Computed values

Calculations on the reaction Mo(NtBu)2(NMe2)2 → Mo(NtBu)(NMe2)2* + NtBu* (Mo(NtBu)2(NMe2)2 = bis(tert-butylimido)bis(dimethylamido)molybdenum) at a full inhibitor layer of (dimethylamino)trimethylsilane (bound by SiMe3(NMe2) → SiC5H14N* + ½ H2; 2.0 per nm²) on bare Mo(110) surface (1.54 nm² surface unit cell) with r2SCAN+rVV10 (remark: not checked against measurements; from a constrained structure, not a true saddle; its electronic state is in doubt; the inhibitors move aside, over an unknown barrier) yield an E<sub>TS</sub> − E(separated reactants) of 3.28 eV, a ΔE‡ (from the adsorbed state) of 4.58 eV and a change in transition-state energy due to the inhibitor (inhibited − uninhibited, most favorable site on each) of 8.11 eV.
Calculations on the N-N pair (interstitial N) in cubic Cu in Fm-3m (supercell: 108 sites, separation: 4.37 Å, shared host neighbors: none, Cu neighbors of each N: 6) with r2SCAN (remark: not checked against measurements; may not be converged with the k-mesh) yield a binding energy E<sub>b</sub> (positive values indicate an attractive interaction) of -0.002 eV.
With r2SCAN + harmonic transition-state theory, we obtain for a regular Si-O bond near the interface of monoclinic HfO2(001) on amorphous SiO2 (0.6 Å into the amorphous SiO2 from interface 1, total charge 0, reaction: Si-O + H2O → Si-OH + H-O) (remark: one path at one site in one model; the bonds that change differ from those named; only H's modes are counted; no tunnelling; not checked against measurements) a forward H/D kinetic isotope effect at 125 °C of 3.9, a forward H/D kinetic isotope effect at 400 °C of 2.5, a k<sub>r</sub>,H/k<sub>r</sub>,D at 125 °C of 3.0 and a k<sub>r</sub>,H/k<sub>r</sub>,D at 400 °C of 2.1.
Calculations on BuSH adsorbed on α-cristobalite SiO2(101) with 2.4 OSiMe3 and 2.4 OH per nm² (coverage 0.61 per nm², intact) with HSE06-D3//r2SCAN+rVV10 (remark: not checked against measurements; distant slab atoms move, so it may depend on the cell's size; one of several forms of this termination) yield an adsorption energy, negative when adsorption is favourable of -0.63 eV.
Calculations on F interstitial migration in tetragonal Ti<sub>2</sub>N in P4<sub>2</sub>/mnm with PBEsol on rescaled r2SCAN geometries (remark: not checked against measurements) yield a classical migration barrier in the [001] direction (no zero-point correction) of 0.14 eV and an activation energy for migration parallel to [001] including r2SCAN zero-point energy of 0.14 eV.
Calculations on an H atom (of a hydroxyl; nearest O at 1.001 and 1.58 Å; its O has Ga at 1.97 Å (which has 5 O), Ga at 2.14 Å (5 O), Ga at 2.16 Å (4 O)) at interstitial H (charge -1; as a hydroxyl; nearest metals Ga at 2.6 Å, Ga at 2.6 Å, Ga at 2.8 Å, Ga at 2.8 Å and Ga at 2.9 Å) in amorphous Ga2O3 with r2SCAN (remark: such values missed their lab check, which had only other elements; a learned potential made the glass; metals trap two of the electrons, and in HSE06 such forms are almost never as stable as charge +1) yield a nuclear quadrupole coupling constant C_Q of ²H of 0.186 MHz and an asymmetry parameter of the nuclear quadrupole interaction of 0.07.
With r2SCAN, we obtain for an O atom (bonded to 1 In, 1 Ga and 1 Zn; 3.22 Å from the defect) at an O vacancy (charge +2; the missing O was bonded to 1 In, 2 Ga and 1 Zn; nearest metals Ga at 2.4 Å, Zn at 2.5 Å, In at 2.5 Å, Ga at 2.8 Å and Ga at 3.6 Å) in amorphous In-Ga-Zn oxide (In:Ga:Zn = 1:2:1) (remark: not checked against measurements; a learned potential made the glass; without the cell's charged background, about 0.2 eV higher per unit of positive charge; with the core hole its sign may differ) an initial-state O 1s core-level binding energy shift relative to the O average in the defect-free film of -0.21 eV and an O 1s BE shift (initial state only, same atom, defective minus pristine) of 0.24 eV.
Calculations on an Al antisite on the N site (Al<sub>N</sub>) in wurtzite AlN (charge +1, spin 3/2, about C3v symmetry, nucleus: N with 4 Al at 1.86 to 1.91 Å, 3.19 Å from the atom with the most spin, mean of 6 alike) with PBEsol on HSE06 geometries (remark: the sign means little, as η is near 1) yield a ¹⁴N NQCC of -0.31 MHz.
With transition-state theory on RPBE//r2SCAN+rVV10, we obtain for the reaction HfCl3* → HfCl2* + Cl* (further dissociation; following HfCl4 → HfCl3* + Cl*; the grafted Hf is bonded to three O of the surface) on bare amorphous InGaZnO4 (1.16 nm² cell) (remark: not checked against measurements; one patch of a glass that a learned potential made; other bonds change too) a base-10 logarithm of the rate constant in s⁻¹ for crossing the activation barrier at 100 °C of 8.7, a base-10 logarithm of the rate constant in s⁻¹ for crossing the activation barrier at 200 °C of 9.3, a base-10 logarithm of the rate constant in s⁻¹ for crossing the activation barrier at 300 °C of 9.8 and a base-10 logarithm of the rate constant in s⁻¹ for crossing the activation barrier at 400 °C of 10.1.
Calculations on [MoO(H<sub>2</sub>O<sub>2</sub>)(O<sub>2</sub>)<sub>2</sub>(H<sub>2</sub>O)](aq) (roughly pentagonal bipyramidal, singlet, ligand bound by 4 O and 1 OH, protonated at O and coordinated O; ligand, in any protonation state: peroxide) with B3LYP-D4/C-PCM with no outer waters yield an O–H bond length for the most positively charged H of 0.975 Å, a zero-point vibrational energy of 184.2 kJ/mol and a co-ordination number of the molybdenum centre of 7.
With ωB97M-V//ωB97X-D3(BJ), we obtain for the gas-phase dissociative electron attachment e⁻ + ZnH(NEtMe) → Zn(NEtMe)⁻ + H (remark: not checked against measurements) a thermochemical threshold at 0 K of 2.15 eV.
Calculations on a ferroelectric Pca2_1 Hf<sub>0.5</sub>Zr<sub>0.5</sub>O<sub>2</sub>(001) film sandwiched between Mo(110) electrodes under short-circuit conditions (8 cation planes thick, ordered alloy, bcc Mo strained to fit the film, abrupt single-domain model, polarization counted from cubic fluorite, with 1/2 O added and 1/2 H added for each outermost cation at its top interface, polarized away from the top interface) with PBEsol on r2SCAN+rVV10 geometries (remark: not checked against measurements) yield an out-of-plane internal field E<sub>int</sub> in the film (positive if parallel to the polarization) of -2.0 MV/cm.